- beta-trisilicon tetranitride, C-on-N substitution paired with a B-on-Si substitution, charge +2, on the N site with 3 Si at 1.73 Å, atom: N with 1 C at 1.35 Å and 2 Si at 1.87 to 1.89 Å, 1.3 Å from the defect: r2SCAN ground-state Bader charge of N -1.79 e, Bader charge difference Δq of N (defective minus pristine crystal) 0.52 e
- hydroxylated monoclinic HfO₂ (-111) facet with 2.3 terminal OH and 2.3 μ-OH groups per nm², N atom (bonded to 2 C and Zr; accepting an H bond from O; one of 2 alike) of intact adsorbed ZrCp(NMe2)3, adsorption density 0.76 nm⁻²: r²SCAN on r²SCAN+rVV10 geometries Bader charge on N in the ground state -1.28 e, Bader charge of N with the core hole (hole charge included) -1.21 e, extra electrons in the adsorbate's Bader volumes with the core hole relative to the ground state (overestimate of charge transfer) 0.12, spread of the N 1s initial-state shifts across like atoms (highest minus lowest) 0.15 eV
- amorphous SiO₂ after drying, with 1.4 free OH/nm² and exposed, strained Si centers, N atom (in C4H12NSi; bonded to 2 C and Si; accepting an H bond from O) of reacted SiH2(NEt2)2 (split into C4H12NSi (on O) and C4H10N (on Si)), adsorption density 0.69 nm⁻²: r²SCAN on r²SCAN+rVV10 geometries (remark: one small patch, and a learned potential made the glass; the surface is metastable, as it has a lower form; other products may be lower) Bader charge on N in the ground state -1.53 e, Bader charge of N with the core hole (hole charge included) -1.32 e, extra electrons in the adsorbate's Bader volumes with the core hole relative to the ground state (overestimate of charge transfer) 0.13
- Si2N2O (Cmc21), N on O's site next to O on N's site, charge -2: r2SCAN q_Bader(N) for one atom 2.6 Å from the defect center -2.29 e, q_Bader(N) for one atom 2.7 Å from the defect center -2.30 e, q_Bader(Si) for one atom 2.8 Å from the defect center 3.11 e, q_Bader(O) for one atom 3.0 Å from the defect center -1.62 e, average Bader charge of 3 N atoms 3.1 Å from the defect center -2.29 e, q_Bader(Si) for one atom 3.2 Å from the defect center 3.12 e
- pristine tungsten (110) substrate, N atom (bonded to 3 Si, and to W of the surface) of intact adsorbed trisilylamine, adsorption density 0.88 nm⁻²: r²SCAN on r²SCAN+rVV10 geometries (remark: partly dissociated, with a bond stretched by over 18%; at best metastable, as a reacted form is lower) Bader charge on N in the ground state -2.20 e, Bader charge of N with the core hole (hole charge included) -1.73 e, extra electrons in the adsorbate's Bader volumes with the core hole relative to the ground state (overestimate of charge transfer) 0.92
- pristine TiN (100) facet, N atom (in N2; bonded to N, and to Ti of the surface) of reacted N2O (split into N2 (on Ti) and O (on Ti)), adsorption density 0.86 nm⁻²: r²SCAN on r²SCAN+rVV10 geometries (remark: other products may be lower) Bader charge on N in the ground state -0.37 e, Bader charge of N with the core hole (hole charge included) -0.82 e, extra electrons in the adsorbate's Bader volumes with the core hole relative to the ground state (overestimate of charge transfer) 1.04
- AlN(0001) surface with 3/4 of the topmost Al atoms terminated by NH₂ and the remaining 1/4 by NH₃, surface N atom (bonded to 2 H and Al, and to Al of the adsorbate; donating an H bond to N; level with the adsorbate-free surface's top heavy atom; one of 3 alike) beside intact adsorbed AlCl3, adsorption density 1.00 nm⁻²: r²SCAN on r²SCAN+rVV10 geometries (remark: the slab has an unscreened polarization field) Bader charge on N in the ground state -1.67 e, Bader charge of N with the core hole (hole charge included) -1.47 e
- Ru(0001), with a full layer of H in fcc hollows, N atom (bonded to C and N, and to Ru of the surface) of intact adsorbed 1,2,4-triazole, coverage 0.99 per nm²: r²SCAN on r²SCAN+rVV10 geometries Bader charge on N in the ground state -0.74 e, Bader charge of N with the core hole (hole charge included) -0.80 e, extra electrons in the adsorbate's Bader volumes with the core hole relative to the ground state (overestimate of charge transfer) 0.63
- hydroxylated wurtzite ZnO(0001) (5.6 bridging OH/nm²), N atom (in C6H18N3Zr; bonded to 2 C and Zr) of the adsorbed product of the step O-H* + Zr(NMe2)4 → O-Zr(NMe2)3* + HNMe2, adsorption density 0.92 nm⁻²: r²SCAN on r²SCAN+rVV10 geometries (remark: the slab has an unscreened polarization field; the product may have lower forms) Bader charge on N in the ground state -1.29 e, Bader charge of N with the core hole (hole charge included) -1.22 e, extra electrons in the adsorbate's Bader volumes with the core hole relative to the ground state (overestimate of charge transfer) 0.24
- bixbyite In2O3 (Ia-3), N on O's site next to Zr on In's site, charge 0, on the In site with 6 O at 2.13 to 2.23 Å, atom: N with 1 Zr at 2.07 Å and 3 In at 2.13 to 2.21 Å, part of the defect: r2SCAN ground-state Bader charge of N -1.58 e
- 4H-carborundum (No. 186), N interstitial paired with an As-on-Si substitution, 4H polytype, charge 0, on the Si site with 4 C at 1.89 to 1.90 Å, atom: N with 1 C at 1.42 Å and 3 Si at 1.65 to 2.02 Å, part of the defect: r2SCAN ground-state Bader charge of N -1.90 e
- distorted form of the adsorbate-free c-TaN(100) surface, N atom (bonded to 2 C, and to Ta of the surface) of intact adsorbed pyridine, adsorption density 0.65 nm⁻²: r²SCAN on r²SCAN+rVV10 geometries (remark: the thin slab distorts; the surface is metastable, as it has a lower form) Bader charge on N in the ground state -1.30 e, Bader charge of N with the core hole (hole charge included) -1.22 e, extra electrons in the adsorbate's Bader volumes with the core hole relative to the ground state (overestimate of charge transfer) 0.62